NbSi$_{2}$(10$\bar{1}$2) surface reaction N(CH$_{3}$)$_{2}$* → CH$_{3}$NCH$_{2}$* + H* (Si-terminated slab, 13.7 at./nm² of preadsorbed Si), surface cell area 1.53 nm² by RPBE//rev-vdW-DF2 (remark: the layer has a lower arrangement that the search missed; the surface itself rearranges) -> transition-state energy relative to that on the clean surface, both referenced to the gas phase -0.20 eV
amorphous oxide with a metal composition of In:Ga:Zn = 10:1:1, Zn atom (bonded to 5 O at 2.00 to 2.07 Å), pristine, quenched model 5 by HSE06 on r²SCAN geometries (remark: such values missed their lab check; a learned potential made the glass) -> zinc-67 quadrupolar coupling C_Q 14.2 MHz
glassy SiO$_{2}$ of low density, reaction Si-O + HCl → Si-Cl + H-O of one molecule with one Si-O bond, attack on the Si of an SiO4 unit at one 1.62 Å bond chosen for a low saddle point, leaving O shared by 2 Si with a bridging angle of 129° by transition-state theory on r²SCAN+rVV10 (remark: not checked against measurements; the glass is a bond-switching model; may be several orders of magnitude too high; the attacked bond doesn't fully break; no tunnelling or back reaction) -> base-10 logarithm of the unimolecular rate constant in s⁻¹ for reaction of the pre-reactive complex at 25 °C -3.8, log10 per-bond rate (s⁻¹, equilibrated with 1 bar of gas, 25 °C) -5.0
diffusion of silicon along the Σ3 (112)[1$\bar{1}$0] symmetrical tilt grain boundary in body-centered cubic tungsten by r2SCAN (remark: this method missed its lab check) -> energy change on segregation from the lowest-energy site in bulk W (negative if energetically favourable) -0.41 eV